Simulation summary

Crystal; Space group; Case; Functional; Remark; ΔE_sub [eV]
Mg3La4Ag; P4/mmm; Hg dopant on an Ag site, 1 out of 4; LDA; doubtful: it includes the strain energy of another functional's geometry; -0.7
InGa4NAs4; R3m; Cd dopant on a Ga site (site 1 of 4), 1 out of 16; r²SCAN; -; 1.4
MgRhPdZn; F-43m; Ca dopant on a Mg site, 1 out of 8; PBEsol; doubtful; 0.9
Sr2PtNSb; P4/mmm; In dopant on a Sb site, 1 out of 6; r²SCAN; -; 1.5
Pt3Pd13; Amm2; Zn dopant on a Pd site (site 2 of 7), 1 out of 26; PET-OMAD-S (machine-learned potential); -; -1.4
Ba2MgAu; R3m; Zn dopant on a Mg site, 1 out of 7; r2SCAN+SOC; -; -0.3
Pt2CuZn; P4/mmm; Li dopant on a Cu site, 1 out of 8; PBEsol; -; -0.8
BeCu2SiTe4; I-42m; Bi substituting for Te, 1 in 16; PBEsol; doubtful; 1.1
Ti4Si2CN; P-3m1; Ge substituting for Si, 1 in 8; HSE06; doubtful: it includes the strain energy of another functional's geometry; 0.0
In5Ga2Sb7; I-4m2; Si dopant on a Sb site (site 3 of 4), 1 out of 14; r2SCAN+SOC; doubtful: it includes the strain energy of another functional's geometry; 1.2
USeO5; P2_1/m; P dopant on an O site (site 1 of 3), 1 out of 20; rVV10; -; 4.9
zircon-type hafnium silicate; -; Mn dopant on a Hf site, 1 out of 6; PBEsol; -; 9.4
ordered Ge0.75Si0.25; Pmma; As dopant on a Ge site (site 1 of 3), 1 out of 24; r²SCAN; -; 0.6
TlSe-type In0.5Ga0.5Se; I4/mcm; Hg dopant on a Ga site, 1 out of 8; WC; doubtful: it includes the strain energy of another functional's geometry; 1.3
TiNiAl5; P4/mmm; Zn dopant on a Ni site, 1 out of 4; r²SCAN; doubtful; 2.6
ZrSnS2Se2; C2/m; Pt dopant on a Sn site, 1 out of 6; HSE06+D3(BJ); -; 0.2
stannite-type copper cadmium tin selenide; -; Fe dopant on a Sn site, 1 out of 4; r²SCAN; -; 0.5
Cu2CdGeTe4; I-42m; Ca dopant on a Cu site, 1 out of 8; PET-MAD-S 1.6 (machine-learned potential); -; -2.0
Sr3Ga3Ge2NbO14; P321; Co substituting for Ga, 1 in 6; r²SCAN; doubtful: two programs disagree under PBEsol; 2.6
In3Ga3AlSb7; Cm; Cd dopant on an In site (site 2 of 3), 1 out of 9; LDA; doubtful: it includes the strain energy of another functional's geometry; 0.5
Pt6AgSn; P4/mmm; Mg substituting for Ag, 1 in 4; r2SCAN+SOC; -; -2.6
Ti8GaC4; C2/m; Sc dopant on a Ti site (site 2 of 2), 1 out of 16; r²SCAN; -; 0.3
ordered Mg0.4Zn0.6S0.2Se0.8; Imm2; Be dopant on a Mg site (next to 4 Se), 1 out of 10; MACE-MPA-0 (machine-learned potential); -; 1.1
La2Ir3CuP4; C222; Mn dopant on an Ir site (4-fold site), 1 out of 9; BEEF-vdW; doubtful: it includes the strain energy of another functional's geometry; 0.2